## Mn at the fcc Cu Σ27(115)[11̄0] symmetric tilt grain boundary, one segregated atom for every 1.00 nm² of boundary
r²SCAN results
remark: not checked against measurements
free-surface segregation energy from a substitutional site in bulk Cu (negative if bound) (solute at its most stable site on either fracture surface): -0.26 eV